First-principles data

When the boron–hydrogen complex (B_Si–Hᵢ) in 4H-carborundum (P6₃mc, no. 186) (in its lowest form at each charge) is calculated with DD-r²SCAN (remark: not checked against measurements), the Ω_rel at q = 0 is -1.3 Å³, the rate of change of formation energy with (001) in-plane biaxial tensile strain at charge 0 is 182 meV/% and the dE_f/dε (uniaxial stress ∥ [100], tensile ε > 0, q = 0) is 73 meV/%. We ran r²SCAN+rVV10 on a free-standing (110) film of 8 cation layers cut from polar orthorhombic (Pca21) ZrO2 (polar axis c, with 3 × (O replaced by NH) on each face per 37 Å² cell) (remark: not checked against measurements) and found that its surface formation energy (mean of both faces, relative to the crystal and free NH3 and H2O at 0 K) is 3.29 J m⁻², its energy measured from bulk monoclinic (P21/c) and reservoirs of free NH₃ and H₂O at 0 K is 989.1 meV per cation, its E(parent bulk) − E(monoclinic P21/c bulk) is 34.8 meV per cation and its reaction energy ΔE per replacement of O with NH on the pristine film, consuming NH₃ and releasing H₂O (negative if favourable) is 1.087 eV.